Calculated properties

Within EAM (force field), the (110) face of Ta (tantalum) in Im-3m (13.9 Å thick film) is found to have a γ_surf of 2.0 J/m2. When Ta (Im-3m) is measured, the mean surface energy is 2.5 J/m² (at the melting point).

TiAu4 in I4/m was studied in PET-MAD-S 1.6 (machine-learned potential), where its mean atomic volume equals 17 Å^3/atom.

Within PET-MAD-S 1.6 (machine-learned potential), SnSeS in Imma is found to have a mean atomic volume of 25 Å^3/atom.

Mo1 Si6 W2 in C2/m was studied in PBEsol, where its electronic DOS in a window of about ±0.2 eV centered on the Fermi energy equals 0.086 states/eV per atom.